DFT results

| compound | space group | functional | remark | result | experiment |
|---|---|---|---|---|---|
| NaCl-type YbS | - | SCAN | - | transverse optical phonon frequency at the Γ point 232 cm-1 | zone-centre TO phonon = 199 cm⁻¹ (IR) |
| CrF$_2$ | P2$_1$/c | r2SCAN0 | in its own antiferromagnetic order | total magnetic moment per atom 0.0 μ_B/atom | - |
| ScNi2 | Fd-3m | vdW-DF-cx | - | total magnetic moment per atom 0.0 μ_B/atom | - |
| Cs2SnI6 | Fm-3m | HSE06+D3 | - | computed band gap E$_g$ 0.8 eV | - |